When Si vacancy in SnSiSe3 (space group P21/c) is calculated with r²SCAN+rVV10 with HSE06 band edges (remark: further charges may be stable), the ZPL position for hole capture by a center of charge -4 is 1.12 eV, the reorganisation energy λ for hole capture by a centre of charge -4 is 0.41 eV, the peak emission energy E_em for hole capture at charge -4 (if radiative) is 0.71 eV and the emission bandwidth at 300 K for hole capture by a center of charge -4 is 0.35 eV.

When a nickel-on-silicon substitution in orthorhombic barium orthosilicate (space group Pnma) is calculated with r²SCAN with HSE06 band edges, the ZPL position for hole capture by a center of charge -2 is 3.91 eV, the reorganisation energy λ for hole capture by a centre of charge -2 is 1.18 eV, the mean phonon energy ħω for hole capture at q = -2 is 54 meV, the lower bound to the Huang-Rhys S factor for hole capture at a centre in charge state -2 is 22.0, the ΔE_b (classical, nonradiative hole capture, q = -2) is 1.58 eV and the peak emission energy E_em for hole capture at charge -2 (if radiative) is 2.73 eV.

We ran HSE06 on O vacancy in B-Ta2O5 (space group C2/c) (site 8f at 0.11 0.45 0.97) (remark: further charges may be stable) and found that its ZPL position for hole capture by a center of charge +1 is 4.00 eV, its reorganisation energy λ for hole capture by a centre of charge +1 is 1.06 eV, its mean phonon energy ħω for hole capture at q = +1 is 69 meV, its lower bound to the Huang-Rhys S factor for hole capture at a centre in charge state +1 is 15.3, its ΔE_b (classical, nonradiative hole capture, q = +1) is 2.05 eV and its peak emission energy E_em for hole capture at charge +1 (if radiative) is 2.95 eV.

When Na on Sb's site in Na3SbO3 (space group I-43m) is calculated with r²SCAN with HSE06 band edges (remark: further charges may be stable), the ZPL position for hole capture by a center of charge -2 is 2.19 eV, the reorganisation energy λ for hole capture by a centre of charge -2 is 0.58 eV, the mean phonon energy ħω for hole capture at q = -2 is 38 meV, the lower bound to the Huang-Rhys S factor for hole capture at a centre in charge state -2 is 15.0, the ΔE_b (classical, nonradiative hole capture, q = -2) is 1.13 eV and the peak emission energy E_em for hole capture at charge -2 (if radiative) is 1.61 eV.